Computed values

orthorhombic intermetallic Gd3Pb7 (Cmmm, no. 65), on the lattice of Gd3Sn7
functional: PBEsol
density of states within about 0.2 eV of the Fermi level: 0.508 states/eV per atom
spin polarisation near the Fermi level: -23.67 %
shear modulus (Hill average): 37.81 GPa
Young's modulus (Hill average): 98.68 GPa
largest spin moment on one atom: 7.006 μB
Poisson's ratio (Hill average): 0.305

Zr2Ni3 (Cmce)
functional: OFR2
density of states within about 0.2 eV of the Fermi level: 1.072 states/eV per atom